DFT results

MoGeSi [I4mm] by PET-OMat-S (machine-learned potential) → lowest Γ-point phonon frequency excluding acoustic modes (imaginary reported as negative) 185.7 1/cm
strontium monoxide (SrO) [Fm-3m], on the lattice of BaO by DFT (LDA) → average electron effective mass 0.30 m₀ [experimental value: unstrained SrO (phase not stated): electron mass = 0.54 m_e (600 to 700 K, Hall mobility)]
ZnCdMg$_2$O$_4$ [Pm] by MACE-MPA-0 (machine-learned potential) → lowest Γ-point phonon frequency excluding acoustic modes (imaginary reported as negative) 72.32 1/cm
Nb$_3$TaSb$_4$ [Pmm2] by MACE-MPA-0+D3(BJ) (machine-learned potential) → cell volume per atom 20.8 A^3/atom
Ag$_2$Au$_5$ [R-3m], +0.75% biaxial strain in the (0001) plane by EAM (force field) → cell volume per atom 17.0 A^3/atom
PbSb$_2$Te$_4$ [I-4m2] by PET-OMat-S (machine-learned potential) → lowest Γ-point phonon frequency excluding acoustic modes (imaginary reported as negative) -87.29 1/cm
B2 ZnAu, -3.6% biaxial strain in the (001) plane, other dimensions held by DFT-PBEsol → N(E) within ~0.2 eV of E$_F$ 0.221 states/eV per atom, Fermi velocity averaged over the Fermi surface 15.44 10⁵ m/s, energy difference ΔE with respect to the unstrained lattice 42.68 meV atom⁻¹, direction-averaged in-plane stress σ$_{ip}$ (positive for tension) -13.16 GPa
WTiS$_3$Se [P3m1] by PET-OMat-S (machine-learned potential) (remark: doubtful: it includes the strain energy of another functional's geometry) → formation enthalpy -0.89 eV atom⁻¹
Ru$_3$FeNi$_4$ [R-3m] by DFT-PBEsol → N(E) within ~0.2 eV of E$_F$ 1.453 states/eV per atom, spin polarization P close to the Fermi level -16.08 %, maximum site-projected spin moment 2.570 μB
Zn$_5$S$_3$Te$_2$ [R3m] by PET-MAD-S 1.6 (machine-learned potential) → Voigt–Reuss–Hill shear modulus 29.74 GPa, modulus of elasticity (Hill average) 76.63 GPa, c$_{11}$ 105.0 GPa, c$_{12}$ 38.90 GPa, c$_{13}$ 34.74 GPa, c$_{33}$ 116.4 GPa
Co$_2$VTiSi$_2$ [P2$_1$/m], +2% biaxial strain in the (001) plane by DFT-PBE (remark: doubtful: the average over energy may be far from the value at the Fermi level itself, and can even change the other way) → N(E) within ~0.4 eV of E$_F$ 0.741 states/eV per atom
α-trigermanium tetranitride by DFT-PBE → average electron effective mass 0.24 m₀